First-principles data

r²SCAN+rVV10 run on boron nitride [Fmm2], neutral Vac_B center, calculated in a cell of 24 atoms finished: calculated largest eigenvalue gap in the neighborhood of the Fermi level = 1.887 eV, calculated electronic gap between occupied and empty levels = 0.000 eV [measured: undoped BN (hexagonal, P63/mmc): band gap = 6.4 eV (approximate)]
SevenNet-0 (machine-learned potential) run on double perovskite La2MgO6Ti, (010) surface plane, film thickness 8.5 Å finished: surface energy = 0.97 J/m²
PBEsol run on NaMoO2 [R-3m], (11-20) surface, 5.6 Å film finished: average distance from each atom to its closest neighbor = 2.049 Å, film thickness t from the outermost nuclear positions = 5.003 Å, minimum distance between any two atoms = 1.950 Å
LDA run on CGe2Si [Pmn21], neutral H_i center, calculated in a cell of 32 atoms finished: mean density of states in a window of roughly ±0.4 eV centred on E_F = 0.251 states/eV per atom
PBE+D3 run on ordered InSb0.25P0.75 [P-43m] finished: formation energy = -0.18 eV per atom
PBE run on ordered Hf0.5Ti0.5SSe [Pm], freestanding sheet, layer count 2 finished: WF = 5.50 eV
optB86b-vdW run on Mg2S3Sn [P-3m1] finished: calculated minimum direct energy gap = 1.524 eV
EAM (force field) run on molybdenum [Im-3m], (001) surface plane, film thickness 11.0 Å finished: surface energy = 2.47 J/m² [measured: Mo (bcc, Im-3m): mean surface energy = 2.2 J/m²]
PBE run on SiGe3 [P3m1] finished: mixing enthalpy (reference states: Si and Ge, both in space group P63/mmc) = 20.02 meV atom⁻¹
HSE06@PBE run on GeN2OSi [Cc], (010) surface plane, film thickness 11.3 Å finished: ionisation energy = 7.52 eV
SCAN run on N5TaTi2VZr [Imm2] finished: magnetization M = 0.20 Bohr magnetons per atom
r2SCAN run on CuO2Sn [P4mm], freestanding sheet, layer count 3 (remark: doubtful) finished: WF = 5.35 eV
HSE06 run on IScSe2Sn [I-4m2], (100) surface plane, film thickness 9.0 Å finished: ionisation energy = 6.16 eV
SevenNet-0 (machine-learned potential) run on CdGePb2Rh2 [Fmm2] finished: G_Hill = 21.02 GPa, VRH-averaged elastic modulus E = 57.91 GPa, largest normal-mode wavenumber at the simulation cell's Brillouin-zone center = 204.9 1/cm
PBE run on NaLuO2 [I41/amd] finished: calculated band gap = 4.24 eV
r²SCAN+SOC run on alpha-tungsten disilicide, (001) surface plane, film thickness 15.6 Å finished: mean density of states in a window of roughly ±0.2 eV centred on E_F = 0.271 states/eV per atom